At the r2SCAN+rVV10 shifted to the HSE06 gap level, C13H16N6O in P-1 shows a refractive index in the long-wavelength limit of 1.77, a clamped-ion dielectric permittivity ε(∞) of 3.14, an index of refraction at 589 nm of 1.82, a birefringence Δn at long wavelengths of 0.292, a double refraction for 589 nm light of 0.340 and a constringence of 23.
According to r2SCAN+rVV10 shifted to the HSE06 gap, GaC5NH5I3 in P-1 has a refractive index in the long-wavelength limit of 1.89, a clamped-ion dielectric permittivity ε(∞) of 3.56, an index of refraction at 589 nm of 1.94, a birefringence Δn at long wavelengths of 0.158, a double refraction for 589 nm light of 0.178 and a constringence of 21.
According to r2SCAN+rVV10 shifted to the HSE06 gap, C8H10F3N3O3 in P-1 has a refractive index in the long-wavelength limit of 1.62, a clamped-ion dielectric permittivity ε(∞) of 2.63, an index of refraction at 589 nm of 1.65, a birefringence Δn at long wavelengths of 0.286, a double refraction for 589 nm light of 0.315 and a constringence of 30.
According to r2SCAN+U shifted to the HSE06 gap, GeNiO6Sb in P-31c has a refractive index in the long-wavelength limit of 3.17, a clamped-ion dielectric permittivity ε(∞) of 10.0, a birefringence Δn at long wavelengths of 2.172, a double refraction for 589 nm light of 1.331, an E_onset (direct absorption, α = 1/μm) of 1.02 eV and a calculated absorption edge offset above Eg of 0.06 eV.
At the r2SCAN shifted to the HSE06 gap+SOC level, Bi2Ca2OSr2 in I4/mmm shows a refractive index in the long-wavelength limit of 2.93, a clamped-ion dielectric permittivity ε(∞) of 8.60, an index of refraction at 589 nm of 3.36, a birefringence Δn at long wavelengths of 0.151, a double refraction for 589 nm light of 0.257 and an E_onset (direct absorption, α = 1/μm) of 0.98 eV.
According to r2SCAN+rVV10 shifted to the HSE06 gap, Tb(HSeO3)(SeO3)·2H2O in P212121 has a refractive index in the long-wavelength limit of 1.74, a clamped-ion dielectric permittivity ε(∞) of 3.02, an index of refraction at 589 nm of 1.76, a birefringence Δn at long wavelengths of 0.039, a double refraction for 589 nm light of 0.042 and a constringence of 45.
At the r2SCAN shifted to the HSE06 gap+SOC level, BiBr6Cs2Na in P21/c shows a refractive index in the long-wavelength limit of 1.96, a clamped-ion dielectric permittivity ε(∞) of 3.82, an index of refraction at 589 nm of 2.07, a birefringence Δn at long wavelengths of 0.005, a double refraction for 589 nm light of 0.006 and a constringence of 9.8.
According to r2SCAN+U shifted to the HSE06 gap, AcF6Ni in C2/m has a refractive index in the long-wavelength limit of 1.69, a clamped-ion dielectric permittivity ε(∞) of 2.85, an index of refraction at 589 nm of 1.73, a birefringence Δn at long wavelengths of 0.100, a double refraction for 589 nm light of 0.107 and a constringence of 21.
According to r2SCAN+rVV10 shifted to the HSE06 gap, BrF2Rb3 in Immm has a refractive index in the long-wavelength limit of 1.52, a clamped-ion dielectric permittivity ε(∞) of 2.30, an index of refraction at 589 nm of 1.53, a birefringence Δn at long wavelengths of 0.008, a double refraction for 589 nm light of 0.009 and a constringence of 51.
At the r2SCAN+rVV10 shifted to the HSE06 gap level, Cs2RbOF in Cmcm shows a refractive index in the long-wavelength limit of 1.74, a clamped-ion dielectric permittivity ε(∞) of 3.02, an index of refraction at 589 nm of 1.78, a birefringence Δn at long wavelengths of 0.080, a double refraction for 589 nm light of 0.093 and a constringence of 19.
According to r2SCAN+rVV10 shifted to the HSE06 gap, CeCs2Se4Sn in P2/m has a refractive index in the long-wavelength limit of 2.80, a clamped-ion dielectric permittivity ε(∞) of 7.82, an index of refraction at 589 nm of 2.82, a birefringence Δn at long wavelengths of 0.687, a double refraction for 589 nm light of 0.500 and an E_onset (direct absorption, α = 1/μm) of 0.95 eV.
At the r2SCAN shifted to the HSE06 gap level, FHO3PRb in P21/c shows a refractive index in the long-wavelength limit of 1.47, a clamped-ion dielectric permittivity ε(∞) of 2.16, an index of refraction at 589 nm of 1.48, a birefringence Δn at long wavelengths of 0.026, a double refraction for 589 nm light of 0.026 and a constringence of 89.
According to r2SCAN+U+rVV10 shifted to the HSE06 gap, MnCl2·H2O in Pnma has a refractive index in the long-wavelength limit of 1.71, a clamped-ion dielectric permittivity ε(∞) of 2.92, an index of refraction at 589 nm of 1.73, a birefringence Δn at long wavelengths of 0.021, a double refraction for 589 nm light of 0.022 and a constringence of 45.
At the r2SCAN shifted to the HSE06 gap level, EuIO6Zn in P312 shows a refractive index in the long-wavelength limit of 2.01, a clamped-ion dielectric permittivity ε(∞) of 4.05, an index of refraction at 589 nm of 2.19, a birefringence Δn at long wavelengths of 0.075, a double refraction for 589 nm light of 0.144 and a constringence of 3.6.
According to r2SCAN+U+rVV10 shifted to the HSE06 gap, Br6LiMoNa in P-31c has a refractive index in the long-wavelength limit of 2.26, a clamped-ion dielectric permittivity ε(∞) of 5.11, an index of refraction at 589 nm of 1.95, a birefringence Δn at long wavelengths of 0.109, a double refraction for 589 nm light of 0.066 and an E_onset (direct absorption, α = 1/μm) of 1.23 eV.
According to r2SCAN+rVV10 shifted to the HSE06 gap, C6H12F6O8S4Sr in C2/c has a refractive index in the long-wavelength limit of 1.57, a clamped-ion dielectric permittivity ε(∞) of 2.45, an index of refraction at 589 nm of 1.58, a birefringence Δn at long wavelengths of 0.038, a double refraction for 589 nm light of 0.040 and a constringence of 67.